First-principles data

Formula, Symmetry, System, Functional, Result
AcNa₂KBr₆, "R3, #146", -, r²SCAN+rVV10, K 3p electron count per atom (filled states) 6.0; normalized first moment of the occupied K 3p projected density of states about the VBM -11.42 eV; Ac 6d electron count per atom (filled states) 1.6; Ac 5f electron count per atom (filled states) 0.4; normalized first moment of the occupied Ac 5f projected density of states about the VBM -0.64 eV; Br 4p electron count per atom (filled states) 5.5
InRa₂O₃Br, "P4/nmm, #129", -, DFT (r2SCAN), In–O nearest-neighbor distance 2.09 angstrom; Ra–O nearest-neighbor distance 2.68 angstrom; Ra–Br nearest-neighbor distance 3.35 angstrom
C₁₂H₁₈Br₂N₂O₂, "P-1, #2", -, r²SCAN+rVV10, electron m* at 15° relative to the a–b plane normal 12 m_0; effective electron mass along a direction 18° from [010] 26 m_0
LaPdP, P63/mmc, -, DFT (r2SCAN), bulk elastic modulus 109 GPa
Sn₃AgCa, "Cm, #8", -, DFT (r2SCAN), "bare conduction-electron plasma energy E_p 5.06 eV; minimum principal-axis bare plasma energy ħω_p,min 2.08 eV; lowest plasmon energy 11.73 eV; localized surface plasmon resonance quality factor −ε_1/ε_2 at 633 nm 0.00; total solar absorptance of an opaque surface 38 %; luminous transmittance of a 10 nm thick film 20 %"
Y₄O₄Te₃, "Amm2, #38", -, DFT (r2SCAN), ΔE_hull 105 meV/atom; atomization energy per atom 6.00 eV per atom; crystallographic density D_x 5.96 g/cm3; DFT+SOC formation energy -2.850 eV per atom
CoSc₄Sb, "C2/c, #15", 121Sb Mössbauer spectroscopy, DFT (r2SCAN), antimony isomer shift referenced to InSb 1.57 mm/s
NbZrAs, "Pnma, #62", -, DFT (r2SCAN), bulk resistivity times mean free path along the axis where the product is largest 26.3 ×10⁻¹⁶ Ω m²
SnRhNiLaP, "P4/nmm, #129", -, DFT (r2SCAN), ΔH_f -0.93 eV per atom
C10H14LiN5O3, P-1, -, r²SCAN+rVV10, elastic constant C24 -2.6 GPa; elastic constant C25 -0.2 GPa; elastic constant C26 -1.0 GPa; elastic constant C34 -0.5 GPa; elastic constant C35 3.5 GPa; elastic constant C36 1.3 GPa
C₅H₁₀Cl₄N₃O₂P₃, "P-1, #2", -, r²SCAN+rVV10, O 2p electron count per atom (filled states) 4.8; normalized first moment of the occupied O 2p projected density of states about the VBM -3.84 eV; N 2p electron count per atom (filled states) 4.4; normalized first moment of the occupied N 2p projected density of states about the VBM -2.57 eV; Cl 3p electron count per atom (filled states) 5.2; normalized first moment of the occupied Cl 3p projected density of states about the VBM -2.60 eV
PtAgTe₄, "P2/m, #10", -, r²SCAN+rVV10, interband ε_2 at 3 eV 9.2; interband ε_2 at 5 eV 5.1
BiPd₂Ca₈, "C2/m, #12", -, DFT (r2SCAN), bulk resistivity times mean free path along the axis where the product is largest 37.6 ×10⁻¹⁶ Ω m²
SnPbBr₄, "C2/m, #12", -, r²SCAN+rVV10, CBM effective mass 0.43 m_0
Ba₄OBr₆, "P6₃mc, #186", -, r²SCAN+rVV10, shear modulus μ 12.5 GPa; elastic modulus 33.0 GPa; Poisson ratio 0.32; crystallographic density D_x 4.78 g/cm3; bulk modulus 30.7 GPa; universal anisotropy 0.07
Sn₄Cu₃IrCa₂, "P-4m2, #115", -, DFT (r2SCAN), ΔH_f -0.33 eV per atom